Simulation summary

According to DFT (PBE), Sn$_3$Se$_2$Te$_4$ (#156) has a DOS within ~0.2 eV of E$_F$ of 0.525 states/eV per atom.
At the DFT (PBEsol) level, Ta$_2$Nb$_2$Mo$_2$C$_3$ (#12) (+1.5% biaxial strain in the (001) plane) shows a DOS within ~0.2 eV of E$_F$ of 0.388 states/eV per atom, an E(ε) − E(0) of 9.281 meV/atom and an average of the two in-plane principal stresses (tension taken as positive) of 7.759 GPa.
At the DFT (PBE) level, MoWAl (#107) (on the lattice of MoCrAl) shows a DOS within ~0.2 eV of E$_F$ of 0.854 states/eV per atom and a mean Fermi velocity ⟨v$_F$⟩ of 3.196 10⁵ m/s.
According to PBE+D3(BJ), NbSSe (#160) has a DOS within ~0.2 eV of E$_F$ of 0.887 states/eV per atom and a mean Fermi velocity ⟨v$_F$⟩ of 2.315 10⁵ m/s.
At the DFT (PBE) level, a sheet of NbMoS$_4$ (-2% biaxial strain in its plane) shows a DOS within ~0.2 eV of E$_F$ of 0.529 states/eV per atom, an E(ε) − E(0) of 12.30 meV/atom and a mean in-plane 2D stress (positive = tensile) of -3.139 N/m.
According to DFT-LDA, YMnAl (P4/nmm) has a DOS within ~0.2 eV of E$_F$ of 0.881 states/eV per atom, a spin polarisation of the electronic states near the Fermi level of -24.70 % and a largest atomic spin magnetic moment of 2.721 μ_B.
According to AM05, In3AlNSb3 (Pmm2) (-0.5% biaxial strain in the (001) plane) has a DOS within ~0.2 eV of E$_F$ of 0.228 states/eV per atom.
According to DFT (PBEsol), W$_2$NiCuAl$_4$ (#123) (+1.6% biaxial strain in the (001) plane) has a DOS within ~0.2 eV of E$_F$ of 0.680 states/eV per atom, an E(ε) − E(0) of 3.929 meV/atom and an average of the two in-plane principal stresses (tension taken as positive) of 3.182 GPa.
At the DFT (PBE) level, PtFeCo$_3$Ni$_3$ (#99) shows a DOS within ~0.2 eV of E$_F$ of 1.128 states/eV per atom, a spin polarisation of the electronic states near the Fermi level of -66.66 % and a largest atomic spin magnetic moment of 2.733 μ_B.
According to DFT (PBEsol), ordered Hf$_{0.2}$Zr$_{0.4}$Ti$_{0.4}$N (#160) (+1.5% biaxial strain in the (0001) plane) has a DOS within ~0.2 eV of E$_F$ of 0.388 states/eV per atom and an average of the two in-plane principal stresses (tension taken as positive) of 6.883 GPa.
According to DFT-LDA, CoPt$_2$NiGe$_4$ (#6) (+1.6% uniaxial strain along [100]) has a DOS within ~0.2 eV of E$_F$ of 0.367 states/eV per atom.
At the r2SCAN meta-GGA level, LiVOS (#156) (remark: doubtful) shows a DOS within ~0.2 eV of E$_F$ of 0.291 states/eV per atom.
According to DFT (PBEsol), PtAgCuAl (#47) (+0.8% uniaxial strain along [010]) has a DOS within ~0.2 eV of E$_F$ of 0.375 states/eV per atom, a mean Fermi velocity ⟨v$_F$⟩ of 7.023 10⁵ m/s, an E(ε) − E(0) of 0.098 meV/atom and a uniaxial tensile stress (negative in compression) of 0.312 GPa.
At the r2SCAN meta-GGA level, Hf4CN2 (I-4m2) (-1.5% uniaxial strain along [110]) shows a DOS within ~0.2 eV of E$_F$ of 0.524 states/eV per atom, an E(ε) − E(0) of 2.420 meV/atom and a uniaxial tensile stress (negative in compression) of -3.907 GPa.
According to optB88-vdW, Zr$_3$Mo$_2$N$_5$ (#166) (-1.5% biaxial strain in the (0001) plane, other dimensions held) has a DOS within ~0.2 eV of E$_F$ of 0.457 states/eV per atom.
According to DFT-LDA, Ba2AgAuAs2 (P-6m2) (remark: doubtful) has a DOS within ~0.2 eV of E$_F$ of 0.051 states/eV per atom.
According to r2SCAN meta-GGA, ordered Ta$_{0.4}$Nb$_{0.6}$P (#38) has a DOS within ~0.2 eV of E$_F$ of 0.168 states/eV per atom.
At the DFT (PBEsol) level, ordered Cd$_{0.5}$Hg$_{0.5}$O (#123) (+2.25% uniaxial strain along [100]) shows a DOS within ~0.2 eV of E$_F$ of 0.165 states/eV per atom, a mean Fermi velocity ⟨v$_F$⟩ of 3.728 10⁵ m/s, an E(ε) − E(0) of 1.685 meV/atom and a uniaxial tensile stress (negative in compression) of 1.858 GPa.
According to r2SCAN meta-GGA, GeSc$_2$Se$_2$Te$_2$ (#160) has a DOS within ~0.2 eV of E$_F$ of 0.194 states/eV per atom.
According to DFT (PBE), MgAg$_2$Al (#225) has a DOS within ~0.2 eV of E$_F$ of 0.208 states/eV per atom and a mean Fermi velocity ⟨v$_F$⟩ of 13.11 10⁵ m/s.
According to DFT (PBEsol), CaPt$_5$ (#191) has a DOS within ~0.2 eV of E$_F$ of 0.583 states/eV per atom.
At the DFT-LDA level, ordered PdCoGe$_{0.5}$Si$_{0.5}$ (#187) (remark: not the ground state) shows a DOS within ~0.2 eV of E$_F$ of 0.697 states/eV per atom, a spin polarisation of the electronic states near the Fermi level of -17.83 % and a largest atomic spin magnetic moment of 0.304 μ_B.
At the DFT-LDA level, Ta$_3$Mo$_3$C$_2$N (#143) shows a DOS within ~0.2 eV of E$_F$ of 0.440 states/eV per atom.
According to DFT (PBEsol), HfTa (Cmmm) has a DOS within ~0.2 eV of E$_F$ of 1.690 states/eV per atom and a mean Fermi velocity ⟨v$_F$⟩ of 4.033 10⁵ m/s.
At the DFT (PBE) level, ordered Mg$_{0.75}$Hg$_{0.25}$ (#221) shows a DOS within ~0.2 eV of E$_F$ of 0.389 states/eV per atom, a G$_H$ of 22.93 GPa, a Hill-averaged Young's modulus of 60.13 GPa, an elastic tensor component C$_{11}$ of 74.24 GPa, an elastic tensor component C$_{12}$ of 42.46 GPa and an elastic tensor component C$_{44}$ of 29.32 GPa.
According to DFT (PBE), TaWC2 (R-3m) (-1.5% biaxial strain in the (10-10) plane) has a DOS within ~0.2 eV of E$_F$ of 0.385 states/eV per atom, a mean Fermi velocity ⟨v$_F$⟩ of 7.212 10⁵ m/s, an E(ε) − E(0) of 10.17 meV/atom and an average of the two in-plane principal stresses (tension taken as positive) of -10.10 GPa.
According to r2SCAN meta-GGA, AlBiRh4Zr2 (R-3m, rhombohedral) has a DOS within ~0.2 eV of E$_F$ of 0.367 states/eV per atom.
At the DFT (PBEsol) level, Co$_2$NiGe$_2$Si (#156) shows a DOS within ~0.2 eV of E$_F$ of 0.554 states/eV per atom.
According to rev-vdW-DF2, Mg$_6$AlSn (#187) (+2.25% biaxial strain in the (11-20) plane) has a DOS within ~0.2 eV of E$_F$ of 0.391 states/eV per atom.
At the revPBE level, CoPt3GeSi3 (Pm) shows a DOS within ~0.2 eV of E$_F$ of 0.305 states/eV per atom.
According to DFT (PBE), a sheet of Ga2SeTe2 has a DOS within ~0.2 eV of E$_F$ of 0.379 states/eV per atom.
At the r2SCAN+rVV10 level, WReSe$_4$ (#187) (at 2 GPa) shows a DOS within ~0.2 eV of E$_F$ of 0.381 states/eV per atom, a spin polarisation of the electronic states near the Fermi level of 46.05 % and a largest atomic spin magnetic moment of 0.720 μ_B.